DFT results

r2SCAN gives the (11-20) facet of rhombohedral PtFeO2 (R-3m) (5.6 Å thick) a mean nearest-neighbour distance of 1.937 angstrom, a z_max − z_min of the slab's atomic positions of 4.450 angstrom and a minimum nearest-neighbour distance of 1.879 angstrom.
HISS predicts that substitutional copper on the nickel site in trigonal K2PdNiH6 (P-3m1) (1-in-6 replacement) has a density of states within about 0.4 eV of the Fermi energy of 0.059 states/eV per atom.